DFT results

Na2CdSnS4 (space group I-4, No. 82) was studied in hybrid DFT (HSE06), where its theoretical min. direct gap equals 3.01 eV.
MgNi2Cl6 (space group C2/m) was studied in r²SCAN+U, where its theoretical min. direct gap equals 3.47 eV.
Within hybrid DFT (HSE06), LaB3O6 (space group C2, No. 5) is found to have a theoretical min. direct gap of 6.64 eV.
Within DFT (PBE), LiPbGaF6 (space group P-31c) is found to have a theoretical min. direct gap of 4.99 eV.
Cs2AgRhI6 (space group Fm-3m, No. 225) was studied in hybrid DFT (HSE06), where its theoretical min. direct gap equals 0.67 eV.
Within hybrid DFT (HSE06), LaTiTaO6 (space group P-31c, No. 163) is found to have a theoretical min. direct gap of 5.29 eV.
Within hybrid DFT (HSE06), Ge2Te3 (space group R3) is found to have a theoretical min. direct gap of 2.25 eV.
TaO2Cl (space group P4/mmm) was studied in hybrid DFT (HSE06), where its theoretical min. direct gap equals 3.94 eV.
LiSbS2 (space group Pnma, No. 62) was studied in hybrid DFT (HSE06), where its theoretical min. direct gap equals 2.40 eV.
Within hybrid DFT (HSE06), Pb2ZnF6 (space group I4/mmm, No. 139) is found to have a theoretical min. direct gap of 6.09 eV, a ρ_calc of 7.76 g/cc and an E_hull (compound itself excluded from the hull) of 40 meV per atom.
Within hybrid DFT (HSE06), LiSnCl3 (space group P63, No. 173) is found to have a theoretical min. direct gap of 4.46 eV.
IrTeBr (space group P-3m1, No. 164) was studied in hybrid DFT (HSE06), where its theoretical min. direct gap equals 2.14 eV.